CHNH2 adsorbed on W(110); rev-vdW-DF2; net Bader charge on the adsorbate -0.72 e; work function change on adsorption (one adsorbate per 1.14 nm²) -0.65 eV; highest harmonic wavenumber of the adsorbate 3419 cm-1
SiF2/NiAl(110), clean surface, molecular adsorption, coverage 1.08 nm⁻²; r²SCAN+rVV10; net Bader charge on the adsorbate 0.02 e; work function change on adsorption 0.36 eV
Mo(PF2) adsorbed on the Mo (110) facet; rev-vdW-DF2 (remark: some starts fell apart, so it may be short-lived); net Bader charge on the adsorbate -0.59 e; work function change on adsorption (one adsorbate per 1.12 nm²) 0.13 eV; highest harmonic wavenumber of the adsorbate 667 cm-1
adsorbed SiHI2 on Ni–Si-terminated NiSi(010) (lattice constants ordered b < a < c); rev-vdW-DF2 (remark: a bond is so stretched that an adsorbate may be little more than its pieces; some starts fell apart, so it may be short-lived); net Bader charge on the adsorbate -0.04 e; work function change on adsorption (one adsorbate per 1.16 nm²) -0.30 eV; highest harmonic wavenumber of the adsorbate 2094 cm-1
CoCp2 adsorbed on α-cristobalite SiO2(101) with 2.4 OSiMe3 and 2.4 OH per nm², molecular adsorption, coverage 0.61 nm⁻²; r²SCAN+rVV10 (remark: distant slab atoms move, so it may depend on the cell's size; one of several forms of this termination); net Bader charge on the adsorbate 0.01 e; vacuum level shift on adsorption -0.02 eV; magnitude of the adsorbate's Hirshfeld spin moment 0.98 μB
AlH3(NEtMe2) adsorbed on bare Cu(111), molecular adsorption, coverage 1.14 nm⁻²; r²SCAN+rVV10 (remark: at best metastable, as a reacted form is lower in r2SCAN+rVV10); net Bader charge on the adsorbate 0.36 e; work function change on adsorption -1.92 eV
HfCp2Cl2 adsorbed on amorphous Al2O3 with 7.2 OH per nm², molecular adsorption, coverage 0.90 nm⁻²; r²SCAN+rVV10 (remark: one small patch, and a learned potential made the glass; the surface is metastable, as it has a lower form); net Bader charge on the adsorbate -0.02 e; vacuum level shift on adsorption -0.20 eV
atomic O adsorbed on GaAs(100)-(2×2), ending in As-S pairs, coverage of 0.78 nm⁻²; r²SCAN+rVV10 (remark: a bond of the surface opens); net Bader charge on the adsorbate -1.23 e; vacuum level shift on adsorption 0.00 eV; magnitude of the adsorbate's Hirshfeld spin moment 0.00 μB
CH2CN(ads) on TaSi2(10-12) with Si termination; rev-vdW-DF2; net Bader charge on the adsorbate -1.93 e; work function change on adsorption (one adsorbate per 1.53 nm²) -0.13 eV; highest harmonic wavenumber of the adsorbate 3124 cm-1
Al(CH3)3 adsorbed on Ru(0001) precovered with 5.9 CH3 per nm², 1.02 nm² cell; rev-vdW-DF2 (remark: the layer rearranges into a higher form than its reference, and a lower one may exist); net Bader charge on the adsorbate 0.34 e; work function change on adsorption 0.27 eV; highest harmonic wavenumber of the adsorbate 3004 cm-1
Ti(HF)NF adsorbed on TiN(100) exposing both N and Ti atoms; rev-vdW-DF2 (remark: some starts fell apart, so it may be short-lived); net Bader charge on the adsorbate -0.55 e; work function change on adsorption (one adsorbate per 1.07 nm²) 0.76 eV; highest harmonic wavenumber of the adsorbate 2586 cm-1
SiCl adsorbed on the Si-terminated (112) surface of tetragonal MoSi2 precovered with Si at 4.8 nm⁻², supercell area of 1.24 nm²; rev-vdW-DF2; net Bader charge on the adsorbate -0.07 e; work function change on adsorption 0.03 eV; highest harmonic wavenumber of the adsorbate 530 cm-1
Me-amd adsorbed on Ni-terminated δ-Ni2Si(100) (axes b < a < c), Me-amd: N,N'-dimethylacetamidinate; rev-vdW-DF2; net Bader charge on the adsorbate -0.64 e; work function change on adsorption (one adsorbate per 1.05 nm²) -1.21 eV; highest harmonic wavenumber of the adsorbate 3071 cm-1
CH3N(CH3)CH2CH(ads) on CoSi2(111) with Si termination; rev-vdW-DF2; net Bader charge on the adsorbate -0.95 e; work function change on adsorption (one adsorbate per 1.12 nm²) -1.19 eV; highest harmonic wavenumber of the adsorbate 3046 cm-1
SiH2OCH3 adsorbed on Si-terminated ZrSi2(021) (axes c < a < b); rev-vdW-DF2; net Bader charge on the adsorbate -0.26 e; work function change on adsorption (one adsorbate per 0.92 nm²) -0.76 eV; highest harmonic wavenumber of the adsorbate 3012 cm-1
β-Si3N4(0001) with 6.0 Si-H and 6.0 NH per nm² and adsorbed NH3, molecular adsorption, coverage 0.67 nm⁻²; r²SCAN+rVV10; net Bader charge on the adsorbate 0.01 e; vacuum level shift on adsorption -0.32 eV
TaCl(ads) on Al3Ta(110) with Al termination; rev-vdW-DF2; net Bader charge on the adsorbate -0.88 e; work function change on adsorption (one adsorbate per 1.4 nm²) 0.46 eV; highest harmonic wavenumber of the adsorbate 371 cm-1
SiSiSi adsorbed on the Ir (211) facet; rev-vdW-DF2 (remark: an adsorbate's atoms are at most weakly bonded to each other); net Bader charge on the adsorbate 2.25 e; work function change on adsorption (one adsorbate per 1.09 nm²) -0.12 eV; highest harmonic wavenumber of the adsorbate 297 cm-1
MeOH adsorbed on bare anatase TiO2(101), molecular adsorption, coverage 0.86 nm⁻²; r²SCAN+rVV10; net Bader charge on the adsorbate 0.06 e; vacuum level shift on adsorption -0.62 eV
SiFN(CH3)2 adsorbed on Co/Si-terminated CoSi(100); rev-vdW-DF2; net Bader charge on the adsorbate -0.05 e; work function change on adsorption (one adsorbate per 1.17 nm²) -0.57 eV; highest harmonic wavenumber of the adsorbate 3029 cm-1
RhF2 adsorbed on the Rh (111) facet; rev-vdW-DF2; net Bader charge on the adsorbate -0.63 e; work function change on adsorption (one adsorbate per 1.01 nm²) 0.03 eV; highest harmonic wavenumber of the adsorbate 455 cm-1
HBr adsorbed on bare C54-TiSi2(001), coverage 0.64 per nm², intact; r²SCAN+rVV10 (remark: the thin slab distorts; the surface is metastable, as it has a lower form; at best metastable, as a reacted form is lower in r2SCAN+rVV10); net Bader charge on the adsorbate -0.03 e; work function change on adsorption -0.26 eV
MoCl5 adsorption complex on Si0.5Ge0.5(100)-(2x1) at an chlorine coverage of one atom per dimer atom, molecular adsorption, coverage 0.82 nm⁻²; r²SCAN+rVV10 (remark: one random arrangement of the alloy); net Bader charge on the adsorbate -0.01 e; vacuum level shift on adsorption -0.31 eV; magnitude of the adsorbate's Hirshfeld spin moment 0.99 μB
NH2 adsorbed on Si(100)-(2×1), with one NH2 and one H on each dimer, and every NH2 on the same side of the row, coverage 0.85 per nm², intact; r²SCAN+rVV10 (remark: at best metastable, as a reacted form is lower in r2SCAN+rVV10; a bond of the surface opens; some Bader basins are ill defined); net Bader charge on the adsorbate -0.80 e
tetrakis(dimethylamino)hafnium (TDMAH) on clean tantalum (110), molecular adsorption, coverage 0.81 nm⁻²; r²SCAN+rVV10; net Bader charge on the adsorbate -0.63 e; work function change on adsorption -1.82 eV
CF2 adsorbate on monoclinic HfO2(001) bearing 7.6 bridging F per nm² from fluorination, molecular adsorption, coverage 0.95 nm⁻²; r²SCAN+rVV10 (remark: one of several forms of this termination; the surface is metastable, as it has a lower form; at best metastable, as a reacted form is lower in r2SCAN+rVV10); net Bader charge on the adsorbate -0.04 e; vacuum level shift on adsorption 0.51 eV
CH2CN adsorbed on the Co (0001) facet; rev-vdW-DF2; net Bader charge on the adsorbate -0.85 e; work function change on adsorption (one adsorbate per 0.85 nm²) -0.36 eV; highest harmonic wavenumber of the adsorbate 3076 cm-1
Pt(MeCp)Me3 adsorbed on fluorinated monoclinic ZrO2(-111), with 18.0 F per nm², coverage 0.75 per nm², intact; r²SCAN+rVV10 (remark: the surface is metastable, as it has a lower form; a bond of the surface opens); net Bader charge on the adsorbate 0.12 e; vacuum level shift on adsorption -0.52 eV
MoO2Cl2 adsorbed on AlN(0001), with NH2 on three in four of the top Al atoms and NH3 on the rest, coverage 1.00 per nm², intact; r²SCAN+rVV10 (remark: the slab has an unscreened polarization field); net Bader charge on the adsorbate -0.21 e; vacuum level shift on adsorption 1.50 eV
Al(C2H5)3Cl adsorbed on RhAl(110) exposing both Al and Rh atoms; rev-vdW-DF2; net Bader charge on the adsorbate -0.33 e; work function change on adsorption (one adsorbate per 1.01 nm²) -0.54 eV; highest harmonic wavenumber of the adsorbate 2991 cm-1
CH3CH(CH3)NCH(O)CHNCH(CH3)CH3 adsorbed on the Ni (111) facet; rev-vdW-DF2; net Bader charge on the adsorbate -0.87 e; work function change on adsorption (one adsorbate per 1.32 nm²) -1.34 eV; highest harmonic wavenumber of the adsorbate 3017 cm-1
Cl2 on free-standing single-layer h-BN, molecular adsorption, coverage 0.74 nm⁻²; r²SCAN+rVV10; net Bader charge on the adsorbate -0.07 e; vacuum level shift on adsorption 0.23 eV